DFT results

RbClF [I4/mmm], on the lattice of KClF; HSE06; calculated band gap: 4.79 eV
sodium hydroselenide [R3m]; optPBE-vdW; volume: 19.8 Å³ per atom
Ti₃RuPt₂Fe₃Al₃ [Imm2]; PBEsol; volume: 13.2 Å³ per atom
Sn2Ge5C [Cmm2]; PBEsol; density of states within about 0.4 eV of the Fermi level: 0.194 states/eV per atom; shear modulus (Hill average): 36.39 GPa; Young's modulus (Hill average): 93.18 GPa; highest zone-centre vibration of the computed cell: 485.1 cm⁻¹; Poisson's ratio (Hill average): 0.280; Vickers hardness (empirical estimate): 5.496 GPa
Ba2Bi2O2Te3 [C2/m]; r2SCAN; formation energy: -1.56 eV per atom
Ba₂IrO₄ [I4/mmm], -1.5% uniaxial strain along [110], other dimensions held; HSE06 (remark: without LO-TO splitting); highest zone-center phonon frequency: 627 cm⁻¹
Lu2C3N6 [R-3c]; rev-vdW-DF2; formation energy: -0.90 eV per atom
CdIn₂SiO₆ [R-3]; r2SCAN; volume: 11.4 Å³ per atom